formula & space group & functional & result \\
\hline
Ag$_3$In$_5$ & P6$_3$/mcm, no. 193 & r²SCAN & V$_{zz}$(Ag) 1.09 ×10²¹ V/m²; asymmetry parameter of the electric field gradient at Ag 0.75 \\
Ba$_2$BiScS$_5$ & Cmc2$_1$, no. 36 & r²SCAN+rVV10 & V$_{zz}$(Bi) -23.3 ×10²¹ V/m²; asymmetry parameter of the electric field gradient at Bi 0.87; magnitude of the Bi quadrupole coupling constant 238 MHz; position of the highest-frequency peak in the bismuth NQR spectrum 37.1 MHz; V$_{zz}$(Sc) -2.48 ×10²¹ V/m²; asymmetry parameter of the electric field gradient at Sc 1 \\